transition-state theory on optB88-vdW//r2SCAN+rVV10 (no better than guessing on published processes) gives the initial uptake of tricarbonyl(cycloheptatriene)molybdenum after the inhibitor butanal (100 Pa; a full layer wherever it stays) on pristine Mo(110) compared with an amorphous Si3N4 surface carrying 4.3 NH2 and 4.3 NH groups per nm² (precursor at 10 Pa) (remark: r2SCAN+rVV10 missed its lab check on sticking probabilities; first steps on ideal surfaces, not a film's selectivity; one patch of a glass that a learned potential made; the slab has a lower form; this approach missed its lab check on selectivity; uptake on Mo(110) may be too low) a log10 of the uptake rate on Mo(110) over that on Si3N4 (150 °C) of -33.5, a log10 of the uptake rate on Mo(110) over that on Si3N4 (250 °C) of -27.6 and a log10 of the uptake rate on Mo(110) over that on Si3N4 (350 °C) of -23.6.